Calculated properties

Calculations on MoOFCl → MoOF + Cl (gas phase) with ωB97M-V//ωB97X-D3(BJ) (remark: not checked against measurements) yield a BDE(0 K) of 4.37 eV.
With HSE06 ΔSCF on r2SCAN geometries, we obtain for the nearest metal to an H on metal at an O vacancy holding one H (charge -1; with two electrons trapped on metals) in amorphous InGaZnO_x (In/Ga/Zn molar ratio 3/2/1) (remark: not checked against measurements; a learned potential made the glass; most sites may ionize in a larger cell; some sites include a lasting rearrangement of the glass; most sites are probably less stable than at charge +1) an intersite spread in the chemical shift of the In 3d photoelectron binding energy (1σ, restricted to the 4 sites where that atom is In) of 0.38 eV.
With a collision-limit estimate on CCSD(T)//PBE0-D3(BJ) with Lindemann falloff, we obtain for the gas-phase reaction BHCl2 → BHCl + Cl (remark: not checked against measurements) an upper-limit log10 k (k in s⁻¹) at 300 °C with 100 Pa of N2 as bath gas of -32.9.
With ωB97M-V//ωB97X-D3(BJ), we obtain for the gas-phase dissociation PCl2(OtBu) → PCl(OtBu) + Cl (remark: not checked against measurements) a BDE(0 K) of 3.53 eV.
Calculations on an O atom (bonded to 2 In and 2 Zn; 2.65 Å from the defect) at interstitial H (charge -1; as a hydroxyl; nearest metals In at 2.6 Å, Zn at 2.6 Å, In at 2.6 Å, Zn at 2.7 Å and In at 2.9 Å) in amorphous indium zinc oxide with an atomic In:Zn ratio of 1:1 with r2SCAN (remark: not checked against measurements; a learned potential made the glass; it may ionize in a larger cell; metals trap two of the electrons, and in HSE06 such forms are almost never as stable as charge +1; without the cell's charged background, about 0.2 eV higher per unit of positive charge; with the core hole its sign may differ) yield an O 1s binding energy shift without final-state effects, relative to the O average in the defect-free film of 0.30 eV and a defect-induced initial-state shift in the O 1s binding energy of the same atom of -0.04 eV.
Calculations on nickel-doped Hf0.5Zr0.5O2 in the polar Pca2_1 phase, Ni on 6.25% of cation sites with compensating V_O on 3.12% of O sites (cell relaxed to zero stress, single Hf15Zr15Ni2O62 SQS, all units switched together via the tetragonal structure) with r2SCAN+rVV10 (remark: not checked against measurements; the tetragonal structure is distorted) yield a ferroelectric switching energy barrier of 47.3 meV per formula unit, an energy of the switched state referenced to the as-built state, dopants staying on the same sites of 10.9 meV per formula unit and a spontaneous polarization P_s (half the switched charge along c) of 45.2 μC/cm2.
With rev-vdW-DF2, we obtain for Mo(111) with adsorbed HCOOH (remark: this method missed its lab check) an E_ads (negative if bound) of -1.72 eV and a formation energy taking H2O(g), CH4(g) and H2(g) as reference states of 0.25 eV.
Calculations on a freestanding (010)-oriented antipolar Pbca HfO2 thin film with a thickness of 6 cation layers (reference cell for hkl: 10.0 × 5.2 × 5.0 Å, adsorbate loading per face: 2 H2O per 50 Å²) with r2SCAN+rVV10 (remark: not checked against measurements) yield a mean d(M–O_2c) at the surface of 1.98 Å, an average net atomic charge (Bader) of surface oxygen with 2 cation neighbors of -1.28 e, a mean d(M–O_3c) at the surface of 2.10 Å, an average net atomic charge (Bader) of surface oxygen with 3 cation neighbors of -1.33 e, a ⟨d_M–OH⟩ for surface μ_2-OH of 2.17 Å and a mean net Bader charge of OH bridging 2 cations at the surface of -0.67 e.
With LAK on r2SCAN geometries, we obtain for an In atom (neighbours O at 2.11, 2.15, 2.18, 2.29 and 2.55 Å; nearest metal In at 2.83 Å; 4.73 Å from the defect) with the most spin in its sphere at an O vacancy holding one H (charge 0; as H on metal; the missing O was bonded to 1 In, 1 Ga and 1 Zn; nearest metals Zn at 1.4 Å, Ga at 2.0 Å, In at 3.0 Å, In at 3.2 Å and Ga at 3.3 Å) in amorphous InGaZnO4 (cooled at 270 K/ps) (remark: not checked against measurements; a learned potential made the glass; it may ionize in a larger cell; the isotropic part lacks core polarization; this form is never the stable one in HSE06) an isotropic hyperfine parameter a for In-115 of 3195 MHz, a ¹¹⁵In A-tensor principal value (smallest by absolute value) of 3112 MHz, an intermediate-magnitude principal value of the ¹¹⁵In hyperfine tensor of 3116 MHz and a largest-magnitude principal value of the ¹¹⁵In hyperfine tensor of 3356 MHz.
With LAK + Boltzmann transport with a constant mean free path, we obtain for ZrCuSiAs (space group #129) (geometry optimized at the r²SCAN level) (remark: the same calculation in r2SCAN missed its lab check; a component's sign depends on the scattering that is assumed; so anisotropic that a polycrystal's value can lie far from the mean) a low-field ordinary Hall constant at 295 K for a field applied along the a direction (positive if hole-like) of -9.45 ×10⁻¹⁰ m³/C, a low-field ordinary Hall coeff. (295 K, B ∥ c, n-type negative) of -0.937 ×10⁻¹⁰ m³/C and an orientationally averaged weak-field ordinary Hall coefficient at 295 K of -6.61 ×10⁻¹⁰ m³/C.
Calculations on the reaction Ru(EtCp)2 → Ru(EtCp)* + EtCp* (Ru(EtCp)2 = bis(ethylcyclopentadienyl)ruthenium) at a full inhibitor layer of butanal (bound by butanal → C4H7O* + ½ H2; 6.1 per nm²), less one molecule per cell, on clean cobalt (0001) surface (surface cell area 1.47 nm², p = 10 Pa) with transition-state theory on r2SCAN+rVV10 (remark: not checked against measurements; from a constrained structure, not a true saddle; the final products' energy is unknown; the inhibitors move aside, over an unknown barrier; the reference layer relaxed to a lower form; with estimated vibrations) yield a log10 of the net rate per site in s⁻¹ at 150 °C, for this reaction in the absence of competing ones of -86.1, a log10 of the net rate per site in s⁻¹ at 250 °C, for this reaction in the absence of competing ones of -69.9 and a log10 of the net rate per site in s⁻¹ at 350 °C, for this reaction in the absence of competing ones of -58.9.
With r2SCAN+rVV10, we obtain for tricarbonyl(trimethylenemethane)ruthenium adsorbed on a full inhibitor layer of isopropanol (bound by iPrOH → C3H7O* + ½ H2; 3.8 per nm²), less one molecule per cell, on clean ruthenium (0001) surface (in-plane cell area 1.57 nm²) (remark: the inhibitors move aside, over an unknown barrier) a shortest distance from the molecule's C to the surface's Ru of 1.92 Å, a Ru height of the precursor above the pristine layer's top heavy atom of -1.4 Å and a Bader net charge of the adsorbate of -1.28 e.
With PBEsol, we obtain for polar orthorhombic (Pca21) Hf0.5Zr0.5O2 with La on 12.5% of the cation sites and compensating vacancies on 3.12% of the O sites (stress-free, one quasi-random Hf14Zr14La4O62 cell, single domain, axis 1 the long one and 3 along the polarization as counted from fluorite) (remark: not checked against measurements) a piezoelectric coefficient d31 of -1.9 pm/V, a piezoelectric coefficient d32 of -4.4 pm/V, a piezoelectric coefficient d15 of 0.9 pm/V and a piezoelectric coefficient d24 of 8.2 pm/V.
With r2SCAN+rVV10, we obtain for the reaction O-H* + PH2(tBu) → O-PH(tBu)* + H2 (PH2(tBu) = (tert-butyl)phosphine) on amorphous SiO2 with 4.1 OH/nm² (in-plane cell area 1.45 nm²) (remark: one patch of a glass that a learned potential made; the slab has a lower form) a product-state length of the newly formed P–O bond of 1.65 Å.
Calculations on the reaction IrCp(CO)2* → Ir(cyclo[CCHCHCHCH])(CO)2* + H* on Ir(211) with rev-vdW-DF2 (remark: this method puts whole depositions too far uphill; a pose with a barely broken bond is lower) yield an energy change of the surface reaction, each species adsorbed on its own of -0.75 eV.
With PBE0-D3(BJ)//ωB97X-D3(BJ), we obtain for the gas-phase dissociative ionization e⁻ + Si(NMe2) → Si + NMe2⁺ + 2 e⁻ (remark: not checked against measurements; a ground state's spin is unsure; the ion is taken intact, though it has a lower isomer) an E_th (thermochemical, 0 K) of 12.55 eV.